* In4AuAg [P-3m1, #164], superlattice, 2/2 stacking: PET-OMAD-S (machine-learned potential) volume 22 Å³/atom
* Pt6CoFe [R-3m, #166], superlattice, 2/2 stacking: PBEsol volume 14 Å³/atom